crystal  symmetry  system  functional  result  experiment
rhombohedral SnGe$_{5}$Si$_{8}$  R3m  neutral interstitial H, supercell size: 42 atoms  optPBE-vdW  DOS near E$_{F}$ (about ±0.4 eV) 0.077 states/eV per atom  -
monoclinic CsRbHOCl (010) surface  Cm  8.6 Å thick film  HSEsol  electron affinity χ 0.77 eV  -
Co$_{2}$Pt$_{2}$NiAl  -  (110) surface slab, ~8 Å thick, outermost Al replaced by B  PBEsol+DMFT  maximum long-time d-shell magnetic moment in the paramagnetic phase 1.741 μB; max. d-shell μ$_{inst}$ 1.956 μB  -
tetragonal Ta$_{2}$Se  P4/nmm  -  optB88-vdW  DOS near E$_{F}$ (about ±0.4 eV) 0.616 states/eV per atom  -
AuMn2N  R-3m  neutral v_N center, 28-atom host supercell, chemical potentials taken from the elemental phases  DFT (PBEsol)  defect formation energy 1.99 eV  -
monoclinic GeS$_{2}$  P2$_{1}$/c  -  DFT-LDA  compression modulus 21 GPa  GeS2 (amorphous): bulk modulus = 13.5 GPa
orthorhombic ordered InP$_{0.625}$As$_{0.25}$Sb$_{0.125}$  Amm2  neutral In vacancy defect (site 2 of 4), supercell size: 32 atoms  DFT (PBEsol)  calculated largest eigenvalue gap in the neighborhood of the Fermi level 0.203 eV; calculated energy gap between occupied and unoccupied states 0.000 eV  -
ScHfCo2  P4/mmm  -  HSE06 hybrid DFT  calculated energy band gap 0.00 eV  -